baddeleyite-type TiO2 [P21/c]; WC; electron effective mass 1.83 electron masses; vs observed: TiO2 (anatase, I41/amd): electron mass 1 m_e (single crystal)
Mg1 O4 Zn3 [Cm], (100) in-plane biaxial strain of -4.5%, no out-of-plane cell relaxation; PBE; electron effective mass 0.23 electron masses
Al1 La1 O3 [P3m1]; revPBE; electron effective mass 0.39 electron masses
Ge1 O4 Si1 [I4₁md]; revPBE+D3(BJ); electron effective mass 0.33 electron masses
S7 Se1 Sn4 [R3m], (0001) in-plane biaxial strain of +3.6%, no out-of-plane cell relaxation; PBEsol; electron effective mass 0.22 electron masses
In1 Li1 Mo1 O4 [Cm]; PBE (remark: doubtful); electron effective mass 2.60 electron masses
LaYSc2O6 [P3m1]; PBEsol; electron effective mass 1.50 electron masses
Li2 Nb1 O6 Ta1 [R3̄], ε_biax = +2% in the (0001) plane; PBEsol; electron effective mass 0.59 electron masses
Sb3 Sc1 Se2 Te4 [R3m]; LDA (remark: doubtful: the gap is so narrow that the bands may be inverted); electron effective mass 0.15 electron masses
Ge2 S1 Se1 [P2₁/m], ε_biax = +1.2% in the (001) plane; rev-vdW-DF2; electron effective mass 0.27 electron masses
Bi1 Ge1 Sb3 Se7 [P3m1]; r2SCAN (remark: doubtful: the gap is so narrow that the bands may be inverted); electron effective mass 0.13 electron masses
spinel CdY2S4 [Fd-3m]; optB88-vdW; electron effective mass 0.22 electron masses